Simulation summary

Task: estimate the r2SCAN meta-GGA result for W segregated at the Σ5 (210)[001] symmetric tilt grain boundary in fcc Cu (solute coverage of one atom per 0.86 nm²) (remark: not checked against measurements).
Answer: ΔE$_{seg}$,FS from substitutional bulk Cu, minimum-energy site on either fracture surface, negative if bound -0.46 eV